First-principles data

formula  space group  case  method  remark  me* [m0]
Mo2SSe3  P3m1  under uniaxial strain of +3.6% in the [0001] direction  DFT-LDA  -  0.70
BaCaHf2O6  P4/mmm  external pressure of 10 GPa  rSCAN  -  0.48
CdSnO3  C2/m  ε_biax = +2.4% in the (100) plane, all other strains zero  GGA-PBEsol  -  0.20
In2GaAl4P7  Imm2  -  GGA-PBE  doubtful  0.39
Hf3ZrO8  Pmm2  under biaxial strain of -0.8% in the (100) plane  GGA-PBE  -  0.84
Ti3Si5C8  P-4  lattice parameters set to Zr3Si5C8 values  r²SCAN  -  0.74
GeSiO4  P21  -  GGA-PBE  -  0.57
AlNbO4  P2/c  -  GGA-PBE  -  1.39
In2GeSnO7  Cm  -  GGA-PBEsol  -  0.22
ScInO3  R32  -  r2SCAN+rVV10  -  0.36
Ge2ZrHfO6  P4/mmm  -  DFT-LDA  doubtful  0.28
Sc2AsPO8  I-4m2  +1.5% biaxial strain in the (001) plane  GGA-PBEsol  doubtful  0.90
LaYAl2O6  R32  under uniaxial strain of +2.4% in the [11-20] direction  GGA-PBEsol  doubtful: the cells may differ in a second way, such as a distortion that only some of them made, so their differences needn't come from the stated change  1.09
In5Ga3O12  P1  under biaxial strain of +2% in the (001) plane  GGA-PBE  -  0.13
Ge3SiO8  C2/m  -  GGA-PBEsol  -  0.28
CdZnTe2  R3m  +2% biaxial strain in the (0001) plane, other dimensions held  DFT-LDA  -  0.06
CdZnS2  P3m1  -  GGA-PBE  -  0.14
Y2GaInN4  Cm  -  DFT-LDA  -  0.16
YSc3InN5  Cm  +2.4% uniaxial strain along [010]  r²SCAN  -  0.41
CdBeF4  Cmmm  -  GGA-PBEsol  -  0.52
Li2MnV3O8  R3m  -  revTPSS  -  1.89
TiCl4  P2/c  lattice parameters set to ZrCl4 values  GLLB-SC  doubtful  6.73
SrZn2P2  P-3m1  -  GGA-PBE  -  0.33
Sr2HfTiO6  Amm2  -  PBEsol+U  -  1.81
Ge2SSe  Pmn21  -  DFT-LDA  -  0.28
Li2CdSiSe4  I-4  -  PBE+D4  -  0.26
NaLiNb2O6  R3  -  SCAN  -  1.39
InAlO3  R32  -  revPBE+D3(BJ)  -  0.26
BaPb2Sn3O9  P4/mmm  +1.5% uniaxial strain along [110]  r2SCAN+rVV10  -  0.25
BaCa2Ti3O9  Cmmm  -  r²SCAN  -  0.61
Al4As3Sb  Cm  under biaxial strain of +4.5% in the (010) plane  BLYP  -  0.07
TlPbI3  Pm-3m  -  GGA-PBEsol  -  0.17